HSE06 run on Mg5YAg6 (P2/m), (001) surface, 7.1 Å film (remark: doubtful) finished: density of states within about 0.2 eV of the Fermi energy = 0.499 states/eV per atom
r2SCAN run on monoclinic V2TaNb2C5 (C2/m, #12) finished: density of states within about 0.2 eV of the Fermi energy = 0.339 states/eV per atom
HSE06 run on tetragonal V4SiSb2 (I4/mcm, #140), (1 0 1)-oriented surface, 10.5 Å thick film finished: density of states within about 0.2 eV of the Fermi energy = 0.486 states/eV per atom
HSE06 run on monoclinic SrNi2In2 (C2/m, #12), (1 1 0)-oriented surface, 11.4 Å thick film finished: density of states within about 0.2 eV of the Fermi energy = 0.455 states/eV per atom
PBEsol run on V5Mo2, (100) film, about 9 Å thick ({332} on the underlying cubic axes), with Cr for the outermost V finished: density of states within about 0.2 eV of the Fermi energy = 0.983 states/eV per atom
r2SCAN run on Zr2NbAg, (110) slab, ~7 Å thick, outermost Ag replaced by Cd finished: density of states within about 0.2 eV of the Fermi energy = 1.166 states/eV per atom
HSEsol run on rhombohedral Au3In3Sb (R-3, #148), (11-20)-oriented surface, 8.3 Å thick film (remark: doubtful) finished: density of states within about 0.2 eV of the Fermi energy = 0.297 states/eV per atom
HSEsol run on SrYAu2Zn2 (P-3m1), (11-20) surface, 6.8 Å film (remark: doubtful) finished: density of states within about 0.2 eV of the Fermi energy = 0.711 states/eV per atom
r2SCAN run on orthorhombic HfWSi (Pnma, #62), (1 0 0)-oriented surface, 3.4 Å thick film finished: density of states within about 0.2 eV of the Fermi energy = 0.837 states/eV per atom
SOGGA run on VMoRu (P4/nmm), (110) surface, 8.5 Å film finished: density of states within about 0.2 eV of the Fermi energy = 0.930 states/eV per atom
PBEsol run on orthorhombic NbNiGe (Pnma, #62), (0 1 0)-oriented surface, 3.7 Å thick film finished: density of states within about 0.2 eV of the Fermi energy = 1.131 states/eV per atom
HSE06 run on monoclinic TiWO3 (C2/m, #12), (1 0 0)-oriented surface, 10.4 Å thick film finished: density of states within about 0.2 eV of the Fermi energy = 0.236 states/eV per atom
PBEsol run on CrAl8 (I4/mmm), (001) surface, 5.9 Å film finished: density of states within about 0.2 eV of the Fermi energy = 0.667 states/eV per atom, spin polarization around the Fermi energy = 5.86 %, largest local magnetic moment (spin contribution) = 3.236 μ_B
r2SCAN+rVV10 run on kotulskite (palladium monotelluride), (10-10)-oriented surface, 10.8 Å thick film finished: density of states within about 0.2 eV of the Fermi energy = 0.457 states/eV per atom
r2SCAN run on Zr3RuRh2 (P-3m1), (10-10) surface, 15.9 Å film finished: density of states within about 0.2 eV of the Fermi energy = 0.730 states/eV per atom
LDA (VWN) run on Ta2MnFe (Fm-3m), (110) surface, 4.3 Å film finished: density of states within about 0.2 eV of the Fermi energy = 1.342 states/eV per atom, spin polarization around the Fermi energy = -32.71 %, largest local magnetic moment (spin contribution) = 0.941 μ_B